Calculated properties

Compound	Space group	Functional	Remark	Energy of mixing ΔE<sub>mix</sub> (reference states: BaSnO<sub>3</sub> and BaZrO<sub>3</sub>, both in space group Pm-3m) [meV/atom]
barium zirconium tin oxide Ba<sub>2</sub>ZrSnO<sub>6</sub>	Fm-3m	r²SCAN	doubtful: the cell and its end members may not have kept one structure	-25.26